DFT results

Q: What does LDA give for Al3B5Sb5As3 [P3m1]?
A: The D(E) averaged from about 0.4 eV below to about 0.4 eV above E_F is 0.173 states/eV per atom.